* Al_1 on Mo(110): transition-state theory on RPBE with r2SCAN+rVV10's prefactor (remark: the same calculation in r2SCAN+rVV10 missed its lab check on barriers) jump rate per path along the easiest diffusion direction at 25 °C 140000 s⁻¹, jump rate per path along the easiest diffusion direction at 100 °C 4.4e+06 s⁻¹, jump rate per path along the easiest diffusion direction at 250 °C 2.3e+08 s⁻¹, jump rate per path along the easiest diffusion direction at 400 °C 2.1e+09 s⁻¹
* Pt_1 on Al(111): r2SCAN+rVV10 (remark: this method missed its lab check on metal adatoms) ΔE_ads from the free atom (negative = exothermic) -6.418 eV
* reactant complex (RC) for the ligand-exchange reaction RhF6 + Si2H6 → RhHF5 + SiH3SiH2F in the gas phase, multiplicity = 4: ωB97X-D3(BJ) Si-F bond distance (bond that forms during the reaction) 1.72 Å, Mayer bond order for the silicon–fluorine bond established in the course of the reaction 0.67
* gas-phase SeBr homolysis to Se and Br: CCSD(T)//ωB97X-D3(BJ) (remark: not checked against measurements) bond dissociation energy D_0 2.21 eV
* NiAl (nickel monoaluminide) in Pm-3m, interstitial Cl atom (Cl_i): r²SCAN (remark: not checked against measurements; may not be converged with the cell's size) relative formation energy of Cl (most stable site = 0) under extreme Ni-rich conditions, at which a native defect forms at no energy cost 2.85 eV, relative formation energy of Cl (most stable site = 0) under extreme Al-rich conditions, at which a native defect forms at no energy cost 2.98 eV, defect formation energy relative to the lowest-energy Cl site, with chemical potentials halfway between their extremes 2.47 eV
* process RuO2H2(g) + e⁻ → Ru(O)H2⁺(g, rearranged) + O(g) + 2e⁻: ωB97M-V//ωB97X-D3(BJ) (remark: not checked against measurements; unsure, as CCSD(T) disagrees) thermochemical threshold at 0 K 12.93 eV
* amorphous SiO2 with 4.1 OH per 100 Å² of surface, reaction O-H* + Mo(cht)(CO)3 → O-Mo(CO)3(cht·H)* (Mo(cht)(CO)3 = tricarbonyl(cycloheptatriene)molybdenum) at a full inhibitor layer of acetic acid (bound by AcOH + OH* → C2H3O2* + H2O; 3.4 per nm²), less one molecule per cell,, 1.45 nm² slab cell, gas phase at 10 Pa: transition-state theory on HSE06-D3(BJ)//r2SCAN+rVV10 (remark: not checked against measurements; one patch of a glass that a learned potential made; the product can fall back, so it assumes a further step that takes 1 s; the slab has a lower form; with estimated vibrations) base-10 logarithm of the per-site net rate in s⁻¹ at 150 °C, assuming no competing reactions -10.9, base-10 logarithm of the per-site net rate in s⁻¹ at 250 °C, assuming no competing reactions -11.5, base-10 logarithm of the per-site net rate in s⁻¹ at 350 °C, assuming no competing reactions -11.9
* Al7ScN8 in Cm, Ni incorporated on the Sc sublattice (Ni_Sc), alloy with ordered site occupancies: HSE dNN(Ni–N) at q = +1 1.88 Å, Ni dopant offset from the lattice site at q = +1 0.02 Å, dNN(Ni–N) at q = 0 1.92 Å, Ni dopant offset from the lattice site at q = 0 0.05 Å, dNN(Ni–N) at q = -1 2.00 Å, Ni dopant offset from the lattice site at q = -1 0.05 Å
* gaseous RhI(CO)3, name: tricarbonyliodorhodium: ωB97M-V//ωB97X-D3(BJ) energy change of the cation on relaxation from the neutral geometry -0.14 eV, ΔE for anion relaxation from the neutral equilibrium structure -0.44 eV
* gaseous AuCl(PMe3), name: chloro(trimethylphosphine)gold: ωB97M-V without VV10//ωB97X-D3(BJ) permanent dipole moment (PDM) 9.29 D
* AuAl2 in Fm-3m, N trapped at a vacancy of Au, N next to 4 Al, including the vacancy's formation, N taken from NH3 with release of H2, removed Au referred to the pure element: PBEsol on rescaled r2SCAN geometries (remark: not checked against measurements) E_sol (no ZPE) 3.16 eV, zero-point-corrected dissolution energy (zero-point term from r²SCAN) 2.73 eV
* CH3OH surface species on a RuAl(100) slab with aluminum termination: r2SCAN+rVV10//rev-vdW-DF2 (remark: the same calculation in rev-vdW-DF2 missed its lab check on binding energies) harmonic free energy of adsorption at 10 Pa and 200 °C 0.34 eV, harmonic free energy of adsorption at 10 Pa and 300 °C 0.57 eV, harmonic free energy of adsorption at 10 Pa and 400 °C 0.81 eV
* unimolecular gas-phase decomposition of Si(SiH3)3 to Si(SiH3)2 + SiH3: r2SCAN-D4//ωB97X-D3(BJ) (remark: not checked against measurements) bond dissociation energy D_0 2.82 eV
* aqueous equilibrium [Cu(CN)3]²⁻ + CN⁻ ⇌ [Cu(CN)4]³⁻, ligand, in any protonation state: cyanide: ωB97M-V/C-PCM//B3LYP-D4 with no outer waters (remark: the same calculation in ωB97M-V/SMD missed its lab check) log10 of the stability constant at 25 °C -2.6
* diamond (carbon), substitutional Br dopant (Br_C), q = +1, without phonon-carrier scattering: HSE06 (partly with r2SCAN force constants) + T-matrix and Boltzmann transport (remark: the same calculation in r2SCAN missed its lab check on dopants that give free carriers; from a small supercell, whose images affect the defect strongly; the force constants are rough) κ_lat(300 K) at a defect concentration of 1×10¹⁷ cm⁻³ 2570 W/m-K, κ_lat(300 K) at a defect concentration of 1×10¹⁸ cm⁻³ 2300 W/m-K, lattice thermal conductivity at 300 K for a defect concentration of 1 × 10¹⁹ cm⁻³ 1400 W/m-K, kph (300 K, defect conc. 1e20 cm⁻³) 446 W/m-K
* gas-phase reaction of RhCl3 with HCl giving the oxidative-addition product RhHCl4: PW6B95-D3(BJ)//ωB97X-D3(BJ) (remark: the same calculation in ωB97M-V missed its lab check on transition metals' reaction enthalpies; a ground state's spin is unsure; a species has a lower, rearranged form) ΔH_rxn at 298 K 60.5 kJ/mol
* gaseous OsCl4, name: osmium tetrachloride: ωB97X-D3(BJ) (remark: a ground state's spin is unsure) centre-to-ligand Os–Cl distance 2.236 Å, min ∠Cl-Os-Cl 95 degrees, largest Cl–Os–Cl bond angle 146 degrees
* fragmentation of adsorbed CH2CH into CH2 and CH adspecies on Si-terminated CoSi2(111): rev-vdW-DF2 (remark: this method missed its lab check) energy barrier for the surface reaction from the adsorbed initial state 1.66 eV
* the reaction IrCl(CO)2* → IrCl(CO)* + CO* on Si-terminated IrSi(011) (axes b < a < c): harmonic transition-state theory on rev-vdW-DF2 (remark: this method missed its lab check on barriers) log10 of the forward rate constant in s⁻¹ at 200 °C 5.7, log10 of the forward rate constant in s⁻¹ at 300 °C 6.8, log10 of the forward rate constant in s⁻¹ at 400 °C 7.6, log₁₀(k_−1/s⁻¹), reverse step, per site with θ = 1 for each reacting adsorbate, T = 300 °C 7.7
* S-for-Ru substitution at the CSL interface of RuAl(110) and TiN(111) (N-terminated), preferred site, area per solute 1.64 nm², surface cell ratio 13:21, relative rotation 11.3°, residual TiN strain 1.7% / -1.2%: r²SCAN (remark: an idealized interface, with no sites tried inside the TiN) distance between the sulfur solute and its closest aluminum neighbor 2.27 Å, distance between the sulfur solute and its closest ruthenium neighbor 2.43 Å, distance between the sulfur solute and its closest nitrogen neighbor 2.67 Å, atoms-in-molecules (AIM) charge of the S solute atom -1.18 e, V_Vor(S solute) 12.9 Å^3
* amorphous In-Ga-Zn oxide (In:Ga:Zn = 5:1:6), O atom (bonded to 2 In, 1 Ga and 1 Zn; 2.59 Å from the defect) at an O vacancy (charge 0; the missing O was bonded to 1 In, 1 Ga and 2 Zn; nearest metals Ga at 1.7 Å, In at 1.8 Å, Zn at 1.9 Å, Zn at 2.8 Å and Zn at 2.9 Å): r²SCAN (remark: not checked against measurements; a learned potential made the glass; with the core hole its sign may differ) initial-state oxygen 1s core-electron binding energy minus its mean value in the film without defects 0.29 eV, initial-state O 1s core-level binding energy shift relative to the same atom in the defect-free structure 0.23 eV
* SiI4 adsorbed at the Ni-terminated (100) face of δ-Ni2Si, with axes b < a < c: detailed balance with unit sticking on RPBE//rev-vdW-DF2 (remark: the same calculation in rev-vdW-DF2 missed its lab check on binding energies; some starts fell apart, so it may be short-lived) lg(k_des/s⁻¹) at T = 200 °C 11.1, lg(k_des/s⁻¹) at T = 300 °C 12.1, lg(k_des/s⁻¹) at T = 400 °C 12.7
* yttrium-doped tetragonal ZrO2 (space group P42/nmc) with Y on 6.25% of its cation sites and compensating vacancies on 1.56% of its O sites, in-plane lattice fixed to the polar phase's (001) plane at +2% biaxial strain, most stable orientation of this phase, one Zr30Y2O63 special quasirandom structure: LDA (remark: not checked against measurements; the tetragonal cell is distorted, and is tetragonal only on average) calculated band gap (counting any defect levels) 3.92 eV
* substrate-free film of 10 cation layers cut parallel to (11-20) from a wurtzite-type GaN crystal (P63mc), after adsorption of 3 H2O per 29 Å² on each of the two surfaces: LDA on r2SCAN+rVV10 geometries (remark: the same calculation in r2SCAN+rVV10 missed its lab check) surface energy per unit area (mean of both faces, relative to the crystal and free H2O at 0 K) -1.46 J/m^2, integral adsorption energy per H2O, starting from the uncovered film (negative for exothermic uptake) -2.082 eV